With HSE, we obtain for the barium niobium vanadium oxide BaNb₂V₂O₁₁ (space group R-3m) a calculated smallest direct gap of 3.58 eV and a bandgap calculated with spin–orbit coupling (SOC) of 3.54 eV.

Calculations on BaSeS₂ (space group C2/c) with HSE yield a calculated smallest direct gap of 1.94 eV and a bandgap calculated with spin–orbit coupling (SOC) of 1.61 eV.

With HSE, we obtain for GeSiON₂ (space group Cm) a calculated smallest direct gap of 5.26 eV and a bandgap calculated with spin–orbit coupling (SOC) of 5.26 eV.

Calculations on the rubidium mercury fluoride RbHg₃F₇ (space group C2/m) with r²SCAN yield a calculated smallest direct gap of 1.89 eV and a bandgap calculated with spin–orbit coupling (SOC) of 1.54 eV.